Relaxed structures from a DFT study of interstitial O near the interface of SiO2 on the polar faces of Al0.25Ga0.75N

They can include metastable forms and reference structures, such as a clean host or a free molecule. Learned potentials proposed many of the starting structures, and made any amorphous part.

A periodic cell (Al20Ga59H6N75O74Si33), relaxed in r2SCAN:
267
Lattice="11.4786 0 0 -0.4415 11.4701 0 0.8757 -0.6175 24.9292" pbc="T T T"
N 2.292 8.839 0.425
N 8.507 7.171 0.472
N 4.63 11.075 0.558
N 9.404 4.16 0.683
N 6.242 4.895 0.744
N 3.297 5.718 0.717
N 0.167 6.447 0.701
N 5.429 7.936 0.677
N 1.034 3.398 0.84
N 10.756 9.566 0.827
N 7.794 10.348 0.811
N 1.883 0.418 0.85
N 10.379 1.14 0.912
N 7.227 1.908 0.861
N 4.137 2.699 0.942
Ga 10.302 7.715 1.226
Ga 4.085 9.316 1.172
Ga 6.793 0.087 1.339
Ga 3.748 0.851 1.3
Ga 11.156 4.702 1.338
Ga 8.032 5.409 1.252
Ga 1.925 7.033 1.266
Ga 7.25 8.533 1.254
Al 1.053 10.071 1.27
Al 0.598 1.659 1.446
Ga 9.017 2.394 1.399
Ga 2.787 3.972 1.419
Al 5.02 6.173 1.368
Al 9.494 10.864 1.418
Ga 5.91 3.172 1.5
N 8.03 5.455 3.246
N 10.288 7.724 3.205
N 7.21 8.51 3.188
N 4.092 9.249 3.158
N 1.103 9.989 3.185
N 6.774 0.091 3.291
N 3.728 0.859 3.275
N 0.631 1.647 3.309
N 8.976 2.41 3.344
N 2.807 3.992 3.349
N 11.169 4.694 3.285
N 5.007 6.235 3.284
N 1.983 7.012 3.258
N 9.463 10.807 3.289
N 5.908 3.213 3.414
Al 5.455 8.038 3.712
Ga 1.952 0.331 3.872
Ga 10.332 1.131 3.922
Ga 4.119 2.653 3.946
Ga 1.028 3.434 3.941
Ga 9.39 4.215 3.927
Al 6.315 4.985 3.927
Al 3.261 5.736 3.916
Ga 0.173 6.484 3.877
Ga 8.525 7.231 3.876
Al 2.388 8.769 3.866
Ga 10.79 9.507 3.854
Ga 7.684 10.295 3.895
Ga 4.571 11.023 3.92
Ga 7.212 1.875 3.96
N 5.669 8.417 5.529
N 1.933 0.344 5.822
N 6.33 4.932 5.83
N 3.172 5.65 5.815
N 8.563 7.235 5.835
N 2.404 8.753 5.79
N 10.783 9.515 5.805
N 10.326 1.128 5.857
N 7.204 1.827 5.897
N 4.106 2.65 5.892
N 0.956 3.42 5.873
N 9.433 4.22 5.877
N 0.207 6.446 5.853
N 7.69 10.377 5.852
N 4.58 11.059 5.891
Al 1.957 6.977 6.424
Ga 1.062 10.029 6.448
Ga 9.468 10.807 6.448
Al 6.771 0.081 6.478
Ga 3.687 0.851 6.493
Ga 0.607 1.61 6.478
Ga 8.986 2.399 6.46
Ga 5.908 3.123 6.501
Ga 2.716 3.893 6.473
Al 11.177 4.697 6.457
Ga 8.078 5.468 6.534
O 4.853 7.647 6.484
Ga 10.337 7.738 6.455
Ga 7.321 8.578 6.474
Al 4.125 9.306 6.476
Ga 4.896 5.843 6.684
N 11.18 4.661 8.345
N 1.941 6.95 8.332
N 6.758 0.095 8.38
N 0.638 1.561 8.424
N 8.976 2.376 8.382
N 2.787 3.891 8.414
N 10.275 7.762 8.406
N 7.126 8.463 8.423
N 4.157 9.283 8.409
N 1.06 10.085 8.422
N 9.434 10.757 8.388
N 3.659 0.889 8.452
N 5.863 3.195 8.459
N 8.021 5.427 8.486
N 5.024 6.123 8.624
Ga 0.122 6.46 8.947
Ga 2.374 8.754 8.935
Ga 10.301 1.089 8.985
Ga 7.213 1.885 9.037
Al 4.106 2.664 8.97
Ga 9.416 4.156 9.031
Ga 7.648 10.266 9
Al 1.949 0.357 9.057
Ga 1.011 3.369 9.056
Ga 3.22 5.643 9.117
Ga 8.507 7.228 9.103
Al 5.394 7.974 9.082
Ga 10.775 9.528 9.077
Ga 4.555 11.057 9.055
Al 6.33 4.895 9.207
N 4.083 2.721 10.809
N 10.293 1.103 10.89
N 9.43 4.089 10.944
N 0.139 6.479 10.871
N 2.346 8.668 10.873
N 7.684 10.273 10.918
N 1.984 0.376 11.009
N 7.255 1.898 10.988
N 0.98 3.291 11
N 8.524 7.231 11.044
N 4.529 11.02 11.044
N 3.167 5.699 11.094
N 5.333 8.056 11.122
N 10.822 9.567 11.08
N 6.324 4.9 11.151
Al 1.85 6.945 11.245
Ga 6.792 0.098 11.537
Ga 3.793 0.988 11.525
Ga 11.193 4.663 11.532
Ga 9.424 10.813 11.539
Al 0.542 1.521 11.575
Al 9.018 2.353 11.573
Ga 5.821 3.057 11.618
Al 3.941 9.318 11.647
Ga 1.172 10.04 11.593
Ga 2.73 3.861 11.701
Ga 8.166 5.397 11.685
Ga 10.315 7.733 11.742
Ga 7.198 8.522 11.678
Ga 4.971 6.203 11.81
O 5.083 1.963 13.06
O 2.665 9.746 13.113
O 11.713 0.932 13.192
H 2.762 3.692 13.213
O 6.958 -0.071 13.306
O 9.31 2.114 13.265
O 11.424 5.141 13.268
H 10.524 7.847 13.256
O 8.73 5.266 13.391
O 7.518 8.897 13.448
O 4.995 6.044 13.64
O 9.092 11.014 13.755
Si 10.297 1.061 13.974
Si 7.505 10.386 14.048
Si 10.12 5.239 14.2
O 3.274 7.702 14.631
Si 5.229 2.268 14.666
Si 3.005 9.287 14.684
O 6.403 3.416 14.771
O 4.391 10.063 14.905
Si 4.142 6.362 14.969
O 3.758 2.711 15.173
O 10.181 3.993 15.222
O 3.003 5.227 15.242
O 10.132 6.548 15.191
O 10.633 1.446 15.508
O 5.651 1.019 15.588
O 6.923 10.444 15.57
O 1.173 3.217 15.688
Si 2.703 3.744 15.827
O 1.892 9.562 15.824
O 7.773 5.594 15.891
Si 5.384 10.91 15.862
Si 11.084 2.941 16.017
Si 7.139 4.081 16.066
O 5.045 6.591 16.339
Si 8.969 6.67 16.29
O 8.652 8.268 16.514
O 10.925 9.672 16.645
O 8.151 3.015 16.741
O 5.936 4.279 17.141
Si 0.971 9.407 17.165
Si 9.478 9.4 17.348
O 2.984 3.789 17.396
O 4.883 10.557 17.35
O 10.639 3.061 17.583
O 8.613 10.749 17.626
Si 5.593 5.772 17.665
O 9.479 6.184 17.75
O 1.075 7.944 17.905
Si 9.082 2.971 18.08
O 1.438 10.546 18.242
O 6.925 6.288 18.488
O 4.394 5.642 18.732
Si 3.133 4.619 18.751
O 9.883 8.917 18.846
Si 5.37 -0.448 18.899
O 8.893 1.593 18.88
Si 8.434 5.785 18.924
Si 8.473 0.045 18.957
O 1.828 5.551 18.962
O 4.479 0.9 19.098
O 8.587 4.172 19.068
O 6.897 -0.048 19.155
Si 1.384 7.075 19.267
Si 1.685 -0.363 19.767
O 3.387 3.444 19.818
O 4.453 9.741 19.792
O 2.101 1.186 19.973
O 2.61 7.821 20.007
Si 3.585 1.864 20.072
Si 9.955 9.847 20.184
O 11.187 10.883 20.182
O 8.903 6.507 20.287
O 11.579 6.896 20.259
O 8.65 10.78 20.265
Si 3.272 9.115 20.715
O 2.144 10.271 20.815
Si 10.193 7.131 21.049
O 10.051 8.724 21.322
O 4.358 1.901 21.487
O 5.796 -0.254 22.062
O 3.648 8.662 22.236
Si 5.261 1.161 22.579
O 10.117 6.457 22.552
O 5.352 4.172 23.236
O 1.547 7.319 23.225
O 6.161 8.639 23.151
O 11.489 4.279 23.282
O 2.759 4.71 23.336
O 6.464 1.931 23.356
O 10.203 1.921 23.373
O 8.787 4.11 23.378
O 7.41 6.256 23.384
O 8.222 -0.558 23.521
O 1.56 0.892 23.481
O 4.695 6.602 23.527
Si 2.691 8.387 23.538
Ga 6.035 10.381 23.502
O 8.753 8.329 23.566
O 10.358 10.357 23.586
O 4.14 0.657 23.718
Ga 7.027 3.713 23.723
Ga 1.196 5.579 23.674
Si 8.97 6.739 23.664
O 2.003 9.872 23.655
Si 10.215 3.465 23.793
Si 4.211 5.074 23.843
Si 6.161 7.236 23.827
Ga 11.294 0.601 23.861
Si 2.725 -0.047 24.019
Si 8.883 9.868 23.968
H 1.935 2.773 24.744
H 11.578 9.036 24.735
H 8.063 1.266 24.764
H 5.107 2.125 24.858

A periodic cell (Al20Ga59H6N75O74Si33, charge +1, net moment 1 μB), relaxed in r2SCAN:
267
Lattice="11.4786 0 0 -0.4415 11.4701 0 0.8757 -0.6175 24.9292" pbc="T T T"
N 2.278 8.826 0.418
N 8.485 7.158 0.465
N 4.616 11.051 0.557
N 9.395 4.133 0.66
N 6.23 4.874 0.733
N 3.278 5.701 0.703
N 0.137 6.428 0.676
N 5.409 7.915 0.67
N 1.867 0.398 0.846
N 7.222 1.879 0.838
N 1.01 3.373 0.818
N 10.739 9.545 0.834
N 7.777 10.31 0.823
N 10.362 1.113 0.913
N 4.117 2.672 0.91
Ga 8.028 5.387 1.21
Ga 1.894 7.023 1.22
Ga 10.278 7.695 1.212
Ga 4.071 9.294 1.16
Ga 6.782 0.064 1.323
Ga 3.73 0.827 1.278
Ga 11.141 4.683 1.315
Al 5.006 6.154 1.338
Ga 7.22 8.501 1.26
Al 1.035 10.053 1.261
Al 0.58 1.636 1.436
Ga 9.005 2.374 1.385
Ga 5.896 3.133 1.447
Ga 2.766 3.942 1.371
Al 9.474 10.84 1.42
N 8.044 5.44 3.202
N 1.943 7.014 3.209
N 10.257 7.711 3.203
N 7.158 8.477 3.224
N 4.081 9.232 3.175
N 1.088 9.973 3.187
N 6.767 0.071 3.283
N 3.714 0.841 3.263
N 0.615 1.628 3.305
N 8.965 2.395 3.335
N 2.788 3.963 3.306
N 11.162 4.679 3.268
N 4.994 6.214 3.273
N 9.434 10.783 3.299
N 5.897 3.169 3.361
Al 5.411 8.023 3.721
Al 6.342 4.927 3.82
Al 3.197 5.721 3.8
Ga 1.939 0.316 3.861
Ga 10.314 1.113 3.914
Ga 7.203 1.856 3.945
Ga 4.11 2.639 3.912
Ga 1.017 3.418 3.924
Ga 9.387 4.198 3.91
Ga 0.145 6.473 3.855
Ga 8.501 7.208 3.869
Al 2.367 8.75 3.852
Ga 10.772 9.491 3.85
Ga 7.655 10.264 3.895
Ga 4.562 11.019 3.894
O 5.387 8.121 5.589
N 6.355 4.919 5.711
N 3.154 5.721 5.694
N 1.936 0.325 5.814
N 0.174 6.448 5.84
N 8.486 7.235 5.841
N 2.423 8.715 5.795
N 10.772 9.5 5.806
N 10.31 1.105 5.852
N 7.188 1.826 5.888
N 4.109 2.644 5.863
N 0.98 3.432 5.862
N 9.428 4.216 5.866
N 7.61 10.292 5.865
N 4.6 10.991 5.871
Ga 4.954 6.132 6.088
Ga 2.759 3.931 6.441
Al 11.173 4.692 6.447
Al 1.921 6.969 6.414
Ga 9.438 10.779 6.447
Al 6.761 0.082 6.485
Ga 3.694 0.834 6.474
Ga 0.61 1.608 6.464
Ga 8.977 2.393 6.452
Ga 5.894 3.16 6.479
Ga 8.059 5.449 6.525
Ga 10.3 7.734 6.46
Al 4.123 9.265 6.462
Ga 1.058 10.018 6.457
Ga 7.253 8.527 6.558
N 5.187 6.825 7.777
N 11.186 4.673 8.334
N 1.962 6.942 8.32
N 6.767 0.111 8.381
N 3.672 0.903 8.429
N 0.654 1.57 8.407
N 8.982 2.389 8.374
N 5.874 3.222 8.439
N 2.804 3.91 8.381
N 10.28 7.767 8.408
N 4.175 9.281 8.378
N 1.078 10.081 8.424
N 9.455 10.776 8.381
N 8.009 5.442 8.484
N 7.177 8.528 8.495
Ga 10.318 1.107 8.981
Ga 7.219 1.9 9.036
Al 4.121 2.682 8.959
Ga 1.018 3.377 9.039
Ga 9.425 4.168 9.027
N 5.04 6.17 8.988
Ga 0.131 6.468 8.954
Ga 2.391 8.747 8.951
Ga 7.688 10.322 9.037
Ga 4.559 11.077 9.049
Al 1.963 0.365 9.051
Ga 8.524 7.238 9.137
Ga 10.785 9.54 9.088
Ga 3.166 5.62 9.168
Al 5.446 8.086 9.202
Al 6.38 4.852 9.275
N 4.098 2.748 10.797
N 10.308 1.126 10.882
N 9.44 4.112 10.938
N 0.154 6.501 10.873
N 2.371 8.683 10.887
N 7.71 10.307 10.946
N 1.998 0.398 10.998
N 7.263 1.92 10.986
N 0.993 3.313 10.981
N 4.537 11.047 11.031
N 3.163 5.713 11.133
N 8.536 7.249 11.07
N 10.835 9.589 11.086
N 6.343 4.904 11.196
N 5.355 8.135 11.216
Al 1.855 6.969 11.304
Ga 6.802 0.12 11.547
Ga 3.805 1.018 11.529
Ga 11.205 4.68 11.534
Al 0.556 1.545 11.568
Al 9.032 2.375 11.57
Ga 5.829 3.067 11.649
Ga 1.187 10.065 11.6
Ga 9.448 10.846 11.576
Ga 2.736 3.867 11.718
Ga 8.184 5.413 11.713
Ga 7.229 8.56 11.73
Al 3.949 9.366 11.704
Ga 4.989 6.242 11.831
Ga 10.332 7.754 11.759
O 5.072 1.96 13.056
O 2.664 9.795 13.123
O 11.726 0.956 13.183
H 2.75 3.643 13.222
O 6.959 -0.07 13.313
O 9.329 2.144 13.259
O 11.448 5.162 13.266
H 10.567 7.866 13.269
O 8.761 5.273 13.402
O 7.58 8.919 13.488
O 5.003 6.038 13.652
O 9.106 11.051 13.749
Si 10.315 1.095 13.977
Si 7.524 10.414 14.07
Si 10.15 5.254 14.213
O 3.265 7.709 14.575
Si 5.226 2.275 14.669
Si 3.01 9.296 14.689
O 6.411 3.413 14.756
O 4.414 10.044 14.9
Si 4.133 6.376 14.968
O 3.76 2.735 15.166
O 10.204 4.008 15.228
O 2.992 5.244 15.241
O 10.149 6.565 15.197
O 10.645 1.463 15.511
O 5.63 1.018 15.582
O 6.934 10.477 15.585
O 1.181 3.225 15.704
Si 2.707 3.761 15.837
O 1.91 9.559 15.837
O 7.777 5.611 15.874
Si 5.383 10.914 15.866
Si 11.094 2.954 16.035
Si 7.14 4.099 16.05
O 5.024 6.626 16.338
Si 8.974 6.683 16.288
O 8.659 8.28 16.514
O 10.937 9.673 16.644
O 8.149 3.036 16.734
O 5.924 4.307 17.109
Si 0.977 9.402 17.174
O 4.871 10.56 17.347
O 2.999 3.802 17.401
Si 9.49 9.407 17.35
O 10.632 3.069 17.594
O 8.632 10.76 17.627
Si 5.586 5.795 17.655
O 9.476 6.188 17.748
O 1.077 7.936 17.905
Si 9.07 2.982 18.08
O 1.442 10.538 18.255
O 6.922 6.304 18.472
O 4.398 5.657 18.733
Si 3.143 4.628 18.759
O 9.894 8.924 18.849
Si 5.37 -0.452 18.898
O 8.871 1.603 18.875
Si 8.425 5.795 18.919
Si 8.476 0.049 18.955
O 1.833 5.55 18.979
O 6.901 -0.069 19.148
O 4.487 0.9 19.106
O 8.571 4.182 19.068
Si 1.379 7.074 19.272
Si 1.688 -0.356 19.773
O 3.405 3.45 19.821
O 4.451 9.734 19.787
O 2.096 1.197 19.958
O 2.591 7.833 20.022
Si 3.584 1.866 20.067
Si 9.957 9.852 20.188
O 11.195 10.881 20.202
O 8.889 6.515 20.285
O 11.569 6.892 20.259
O 8.658 10.792 20.267
Si 3.268 9.124 20.715
O 2.159 10.297 20.829
Si 10.182 7.133 21.042
O 10.043 8.724 21.326
O 4.335 1.891 21.496
O 5.8 -0.266 22.044
O 3.641 8.672 22.242
O 10.108 6.449 22.548
Si 5.246 1.139 22.567
O 6.147 8.622 23.143
O 5.338 4.159 23.222
O 1.541 7.297 23.214
O 11.474 4.247 23.255
O 2.74 4.689 23.328
O 6.441 1.912 23.359
O 10.181 1.888 23.363
O 8.774 4.089 23.369
O 7.394 6.233 23.377
O 8.208 -0.576 23.544
O 1.544 0.877 23.483
O 4.677 6.588 23.517
Si 2.674 8.375 23.524
Ga 6.022 10.364 23.484
Ga 1.17 5.557 23.641
Si 8.953 6.724 23.65
O 8.722 8.31 23.558
O 10.344 10.326 23.607
O 4.131 0.607 23.706
Ga 7.012 3.693 23.693
O 1.96 9.847 23.661
Si 10.202 3.435 23.769
Si 4.193 5.058 23.822
Si 6.145 7.217 23.81
Ga 11.277 0.574 23.852
Si 2.705 -0.073 24.008
Si 8.866 9.841 23.974
H 8.074 1.224 24.741
H 1.899 2.737 24.721
H 11.559 9.024 24.742
H 5.089 2.088 24.825

A periodic cell (Al20Ga59H6N75O74Si33, charge +1, net moment 1 μB), relaxed in r2SCAN:
267
Lattice="11.4786 0 0 -0.4415 11.4701 0 0.8757 -0.6175 24.9292" pbc="T T T"
N 8.53 7.148 0.448
N 2.303 8.828 0.427
N 4.64 11.065 0.561
N 9.413 4.146 0.676
N 6.258 4.872 0.725
N 3.299 5.7 0.699
N 0.181 6.432 0.693
N 5.443 7.92 0.685
N 1.044 3.387 0.839
N 10.765 9.557 0.825
N 7.809 10.352 0.794
N 1.894 0.408 0.856
N 10.39 1.131 0.908
N 7.235 1.894 0.858
N 4.146 2.688 0.948
Ga 4.09 9.308 1.15
Ga 8.042 5.395 1.234
Ga 10.319 7.701 1.206
Ga 7.296 8.527 1.188
Ga 6.804 0.076 1.33
Ga 3.756 0.841 1.296
Ga 11.164 4.69 1.326
Al 5.026 6.134 1.326
Ga 1.936 7.02 1.252
Al 1.062 10.061 1.263
Al 0.607 1.649 1.442
Ga 9.026 2.381 1.389
Ga 2.794 3.962 1.416
Al 9.505 10.858 1.41
Ga 5.923 3.158 1.493
N 7.263 8.501 3.119
N 8.039 5.447 3.238
N 5.016 6.213 3.238
N 10.308 7.715 3.193
N 4.113 9.223 3.182
N 1.115 9.98 3.187
N 6.781 0.075 3.293
N 3.738 0.844 3.283
N 0.639 1.641 3.31
N 8.979 2.398 3.34
N 11.175 4.682 3.278
N 1.991 7.006 3.253
N 9.468 10.8 3.288
N 5.918 3.206 3.413
N 2.817 3.992 3.354
Al 5.505 8.006 3.506
Ga 8.549 7.217 3.848
Ga 10.795 9.498 3.844
Ga 1.956 0.323 3.869
Ga 10.337 1.126 3.914
Ga 4.128 2.647 3.937
Ga 1.037 3.43 3.937
Ga 9.396 4.203 3.916
Al 6.324 4.98 3.918
Al 3.272 5.742 3.901
Ga 0.181 6.47 3.861
Al 2.387 8.755 3.869
Ga 7.689 10.275 3.87
Ga 4.581 11.006 3.909
Ga 7.216 1.866 3.958
O 5.961 8.144 5.273
N 1.931 0.337 5.824
N 6.312 4.968 5.828
N 3.197 5.708 5.815
N 0.198 6.43 5.843
N 8.593 7.219 5.824
N 2.333 8.747 5.812
N 10.756 9.512 5.802
N 7.656 10.34 5.85
N 10.322 1.125 5.853
N 7.186 1.818 5.899
N 4.109 2.645 5.885
N 0.975 3.43 5.872
N 9.428 4.208 5.87
N 4.584 10.987 5.892
N 4.98 7.88 6.185
Al 1.917 6.967 6.434
Ga 9.456 10.815 6.448
Al 6.756 0.072 6.49
Ga 3.684 0.853 6.488
Ga 0.61 1.62 6.479
Ga 8.974 2.392 6.457
Ga 5.9 3.153 6.497
Ga 2.743 3.92 6.468
Al 11.171 4.685 6.455
Ga 8.077 5.455 6.525
Ga 10.36 7.727 6.46
Ga 7.472 8.574 6.537
Ga 1.005 10.046 6.47
Al 3.93 9.379 6.586
Ga 4.924 6.011 6.658
N 11.168 4.661 8.341
N 1.918 6.951 8.335
N 6.739 0.094 8.386
N 3.655 0.883 8.443
N 0.634 1.565 8.422
N 8.963 2.374 8.378
N 2.789 3.906 8.406
N 10.265 7.766 8.41
N 7.111 8.47 8.43
N 1.042 10.088 8.439
N 9.42 10.759 8.385
N 5.853 3.213 8.453
N 8.015 5.434 8.478
N 4.114 9.255 8.454
N 5.022 6.19 8.598
Ga 10.295 1.094 8.99
Ga 7.198 1.897 9.039
Al 4.1 2.67 8.966
Ga 9.406 4.153 9.029
Ga 0.106 6.452 8.963
Ga 2.318 8.738 8.992
Ga 7.641 10.289 9.024
Al 1.942 0.363 9.073
Ga 1.009 3.377 9.053
Ga 3.217 5.66 9.11
Ga 8.508 7.218 9.122
Ga 10.755 9.535 9.103
Ga 4.542 11.063 9.083
Al 6.315 4.918 9.19
Al 5.386 7.995 9.159
N 4.073 2.723 10.8
N 10.284 1.106 10.89
N 9.416 4.091 10.939
N 0.126 6.48 10.88
N 2.323 8.663 10.915
N 7.675 10.278 10.931
N 1.982 0.384 11.018
N 7.241 1.904 10.987
N 0.971 3.297 10.994
N 6.308 4.914 11.133
N 3.163 5.706 11.082
N 8.513 7.237 11.052
N 5.324 8.07 11.149
N 10.808 9.575 11.097
N 4.517 11.025 11.053
Al 1.834 6.935 11.288
Ga 6.781 0.106 11.549
Ga 11.178 4.66 11.538
Ga 3.791 1.004 11.562
Al 0.534 1.528 11.577
Al 9.008 2.357 11.574
Ga 5.807 3.067 11.61
Ga 1.158 10.056 11.631
Ga 9.415 10.824 11.575
Ga 2.722 3.866 11.693
Ga 8.152 5.397 11.685
Ga 7.195 8.53 11.704
Al 3.922 9.332 11.682
Ga 4.958 6.202 11.823
Ga 10.307 7.736 11.76
O 5.053 1.95 13.046
O 2.652 9.79 13.123
O 11.704 0.928 13.19
H 2.759 3.707 13.206
O 6.95 -0.066 13.313
O 9.304 2.116 13.262
O 11.418 5.145 13.267
H 10.515 7.849 13.273
O 8.726 5.266 13.381
O 7.514 8.903 13.466
O 4.983 6.024 13.643
O 9.084 11.018 13.746
Si 10.291 1.068 13.979
Si 7.496 10.394 14.063
Si 10.112 5.239 14.201
O 3.251 7.698 14.566
Si 5.203 2.265 14.658
O 6.387 3.403 14.748
Si 3.001 9.285 14.684
O 4.408 10.027 14.895
Si 4.116 6.364 14.962
O 3.735 2.724 15.152
O 10.166 3.989 15.213
O 2.974 5.235 15.242
O 10.121 6.549 15.184
O 10.623 1.447 15.51
O 5.608 1.008 15.573
O 6.916 10.463 15.582
O 1.154 3.221 15.69
Si 2.683 3.749 15.829
O 1.905 9.555 15.834
O 7.754 5.602 15.866
Si 5.367 10.905 15.862
Si 11.067 2.945 16.022
Si 7.118 4.089 16.042
O 5.01 6.617 16.329
Si 8.952 6.674 16.279
O 8.648 8.274 16.504
O 10.932 9.662 16.633
O 8.126 3.025 16.727
O 5.904 4.296 17.101
Si 0.972 9.397 17.169
Si 9.484 9.4 17.339
O 4.85 10.553 17.342
O 2.976 3.781 17.394
O 10.611 3.069 17.581
Si 5.568 5.785 17.647
O 8.63 10.756 17.612
O 9.457 6.179 17.737
O 1.079 7.929 17.894
Si 9.051 2.977 18.071
O 1.434 10.532 18.251
O 6.903 6.296 18.465
Si 3.126 4.611 18.75
O 4.378 5.644 18.721
O 9.89 8.919 18.838
Si 5.363 -0.463 18.895
Si 8.47 0.042 18.94
O 8.86 1.597 18.866
Si 8.407 5.787 18.91
O 1.817 5.536 18.969
O 6.896 -0.083 19.131
O 4.485 0.891 19.112
O 8.552 4.174 19.06
Si 1.377 7.064 19.26
Si 1.686 -0.37 19.774
O 3.395 3.438 19.815
O 4.45 9.722 19.784
O 2.1 1.18 19.974
O 2.596 7.812 20.012
Si 3.584 1.857 20.074
O 11.563 6.896 20.24
Si 9.951 9.848 20.178
O 11.191 10.874 20.199
O 8.879 6.511 20.271
O 8.652 10.789 20.253
Si 3.269 9.104 20.709
O 2.152 10.269 20.823
Si 10.175 7.13 21.022
O 10.025 8.719 21.314
O 4.345 1.897 21.499
O 5.794 -0.262 22.051
O 3.653 8.65 22.232
O 10.118 6.444 22.523
Si 5.26 1.152 22.573
O 5.365 4.161 23.225
O 1.549 7.313 23.233
O 6.164 8.633 23.168
O 11.497 4.267 23.278
O 2.766 4.698 23.311
O 6.469 1.914 23.356
O 10.205 1.907 23.373
O 8.798 4.104 23.369
O 7.415 6.246 23.379
O 8.233 -0.567 23.503
O 1.575 0.889 23.488
O 4.702 6.591 23.527
Si 2.697 8.378 23.528
Ga 6.047 10.381 23.484
Si 8.981 6.718 23.639
O 8.76 8.313 23.576
O 10.375 10.346 23.574
O 4.156 0.641 23.729
Ga 7.039 3.69 23.699
Ga 1.205 5.566 23.657
O 2.01 9.862 23.665
Ga 11.306 0.591 23.848
Si 10.223 3.452 23.783
Si 4.216 5.058 23.821
Si 6.167 7.222 23.822
Si 8.898 9.863 23.948
Si 2.737 -0.056 24.02
H 1.947 2.756 24.742
H 11.588 9.033 24.732
H 8.071 1.253 24.761
H 5.114 2.113 24.863
